We ran DFT-r2SCAN on Cs6OCl4 in R-3c (+2% uniaxial strain along [0001]) (remark: doubtful) and found that its directional harmonic mean hole mass ⟨1/m_h*⟩⁻¹ is 6.619 mₑ.

When a sheet of WS2 is calculated with DFT-HSE06, the calculated minimum vertical band gap is 2.474 eV.